| compound | space group | system | functional | remark | E_surf [J m⁻²] |
|---|---|---|---|---|---|
| CuIn8(PF6)7F6 (001) surface | P1, #1 | - | r2SCAN meta-GGA | perhaps lowered by a distortion | 0.16 |
| Ac3P2S | Immm | (103) surface | r2SCAN meta-GGA | - | 0.65 |
| Sc8CN3 | R-3m | (10-17) surface | r2SCAN meta-GGA | - | 1.99 |
| C2HN7O6 (11-1) surface | P2_1/c, #14 | - | r2SCAN+rVV10 | - | 0.17 |
| La4N3 | C2/m | (201) surface | r2SCAN+rVV10 | - | 0.92 |
| Ni7TiO16 (10-12) surface | P-3m1, #164 | ISPIN = 1 | r2SCAN+U+rVV10 | perhaps lowered by a distortion | 2.06 |
| realgar (tetraarsenic tetrasulfide) | - | (22-1) surface | r2SCAN+rVV10 | - | 0.19 |
| Al2SbAs | P-4m2 | (100) surface | r2SCAN+rVV10 | - | 0.82 |
| MgHg8Cd7O16 (120) surface | C2/m, #12 | - | r2SCAN meta-GGA | - | 0.43 |
| Nb6RhAu (312) surface | Pm-3, #200 | - | r2SCAN meta-GGA | - | 2.52 |
| Ta3MoCo2 | Fmm2 | (110) surface, no spin | r2SCAN meta-GGA | - | 3.08 |
| AgPt5Se8 (111) surface | F-43m, #216 | alternative termination | r2SCAN meta-GGA | - | 0.58 |